Simulation summary

Crystal; Space group; System; Method; Result
BiSbSTe2; R3m; -; DFT (LDA); "calculated widest gap in the density of states around EF 0.380 eV; calculated energy gap between occupied and unoccupied states 0.380 eV"
indium sulfide(0001) surface; R-3c; film thickness 8.7 Å; DFT (LDA); electron affinity (EA) 5.31 eV
InAl2N3; P3m1; Vac_N^{×} center (site 3 of 6), 48-atom cell, μi = μi(pure element); PET-OMat-S (machine-learned potential); E_form 0.69 eV
1T-HfS2; P-3m1; sheet, 1 layer; DFT-PBE; electron affinity (EA) 5.24 eV
Ta2BP(11-20) surface; R-3m; film thickness 10.0 Å; DFT-PBEsol; surface energy γ 2.72 J m⁻²
Sr2HfRuO6; I4/m; -; SevenNet-l3i5 (machine-learned potential); softest optical mode frequency at q = 0 (negative if unstable) -46.10 1/cm
MgZnIn4S8; F-43m; -; PBEsol+D3(BJ); "speed of sound (shear waves, polycrystal) 2.367 km/s; θD from the mean sound velocity 284.6 K"
TiTaSi4(1 1 0) surface; F222; film thickness 8.3 Å; DFT-PBE; "average nearest-neighbor distance ⟨dNN⟩ 2.526 angstrom; slab thickness between the outermost nuclei 7.311 angstrom; shortest interatomic distance d_min 2.488 angstrom"